When the reaction SiI3* → SiI2* + I* on Si-terminated tetragonal MoSi2(112) is calculated with RPBE//rev-vdW-DF2, the activation energy (Ea) relative to the adsorbed reactant state is 0.45 eV.
We ran LC-ωPBE-D3(BJ)/SMD//B3LYP-D4 on the aqueous cleavage of the Si-Si bond of SiH(SiH3)(OH)-SiH3 (a cluster model of silicon) by water (helped by H3PO4) (3 further explicit waters, etchant at 1 mol/L, associative path) (remark: this method missed its lab check) and found that its overall free-energy barrier ΔG‡ (25 °C, largest climb from the reactants or any earlier minimum) is 115.6 kJ mol⁻¹ and its per-bond log10 TST rate (rate in s⁻¹) for 1 M etchant at T = 25 °C is -7.5.
When the reaction Hf(NMe2)4 → Hf(NMe2)3* + NMe2* (Hf(NMe2)4 = tetrakis(dimethylamido)hafnium) at a full inhibitor layer of trimethoxy(propyl)silane (bound by Si(nPr)(OMe)3 → SiC5H13O2* + CH2O* + ½ H2; 2.0 per nm²) on clean (110) facet of W (slab cell with a surface area of 1.48 nm²) is calculated with r²SCAN+rVV10 (remark: the inhibitors move aside, over an unknown barrier), the Bader net atomic charge of the reacting W at the saddle point is 0.43 e, the Bader net atomic charge of the reacting Hf at the saddle point is 2.45 e and the Bader net atomic charge of the reacting N at the saddle point is -1.19 e.
We ran PBE0-D3(BJ)/SMD//B3LYP-D4 with 12 explicit outer waters on the aqueous equilibrium [Ag(H2O)4]⁺ + C6H4N3⁻ ⇌ [Ag(C6H4N3)(H2O)] + 3 H2O (ligand, in any protonation state: benzotriazole) (remark: the same calculation in ωB97M-V/SMD missed its lab check; the method's mean absolute error on like measurements is 2.2 log units) and found that its log K for binding at 25 °C is 6.2.